DFT results

| formula | symmetry | experiment | theory | K [GPa] |
|---|---|---|---|---|
| La5Sn3O | I4/mcm | - | DFT-r2SCAN | 48.9 |
| cubic Cd1 Ho1 Ni4 | #216 | - | DFT-r2SCAN | 147 |
| orthorhombic rubidium calcium bromide (RbCaBr3) | #62 | - | r2SCAN+rVV10 | 22.2 |
| cubic Al3 Ga1 N4 | #215 | - | DFT-r2SCAN | 207 |
| tetragonal Co1 Ir1 V2 | #123 | - | DFT-r2SCAN | 236 |
| monoclinic Al1 Cu1 S1 Te1 | #9 | - | DFT-r2SCAN | 69.3 |
| cubic Bi4 Ir6 O19 | #197 | - | DFT-r2SCAN | 122 |
| trigonal C1 N1 Pt2 V4 | #164 | - | DFT-r2SCAN | 244 |
| tetragonal Cu1 Hf1 In1 Mg1 | #99 | - | DFT-r2SCAN | 73.4 |
| monoclinic Cu1 Ga1 Y2 | #11 | - | DFT-r2SCAN | 67.8 |
| orthorhombic As3 Ba3 Nb1 O1 | #62 | - | r2SCAN+rVV10 | 41.2 |
| orthorhombic digallium tritelluride (Ga2Te3) | #44 | - | r2SCAN+rVV10 | 29.8 |
| tetragonal As1 Ba1 Zr1 | #129 | - | r2SCAN+rVV10 | 20.8 |
| La2AgCuO2Te2 | P-4m2 | - | DFT-r2SCAN | 67.4 |
| PbZn4SiTeO10 | Pnma | - | DFT-r2SCAN | 116 |
| monoclinic Ag1 As1 O2 | #5 | - | DFT-r2SCAN | 47.3 |
| tetragonal B2 Co2 N3 Y3 | #139 | - | DFT-r2SCAN | 199 |
| monoclinic C2 Lu1 O6 Tl1 | #15 | - | DFT-r2SCAN | 39.7 |
| triclinic C28H28CuN14 | #2 | - | r2SCAN+rVV10 | 15.8 |
| rhombohedral Mo2 O11 Sb2 | #166 | - | r2SCAN+rVV10 | 37.4 |
| TlAlSiO4 | Pnma | - | DFT-r2SCAN | 50.9 |
| monoclinic lithium tetrahydroberyllate (Li2BeH4) | #14 | - | DFT-r2SCAN | 28.4 |
| orthorhombic B2 Cs2 Li1 Nd1 O6 | #57 | - | DFT-r2SCAN | 57.8 |
| cubic Nb6 Pt1 Sb1 | #200 | - | DFT-r2SCAN | 183 |
| orthorhombic Al1 Co1 Ge1 | #62 | - | DFT-r2SCAN | 134 |
| rhombohedral lithium tantalate (LiTaO3) | #160 | LiTaO3 (R3c): bulk modulus 124.6 GPa (single crystal, 298 K, constant E, Reuss value from measured single-crystal elastic constants) | DFT-r2SCAN | 170 |
| hexagonal yttrium heptatantalate (YTa7O19) | #188 | - | DFT-r2SCAN | 201 |
| rhombohedral La1 S8 Ti4 | #166 | - | DFT-r2SCAN | 58.6 |
| rhombohedral In2 O49 P12 Si2 Ti6 | #148 | - | DFT-r2SCAN | 79.2 |
| orthorhombic Al4 La2 O9 | #55 | - | DFT-r2SCAN | 136 |
| lisiguangite (BiCuPtS3) | - | - | DFT-r2SCAN | 70.1 |
| orthorhombic Au1 O4 Sb1 | #65 | - | r2SCAN+rVV10 | 61.5 |